{"formula": "Li₉Bi₂Sb", "sg": "Immm, #71", "xc": "PBEsol", "mean distance from Bi to its 8 nearest neighbours [Å]": 2.871}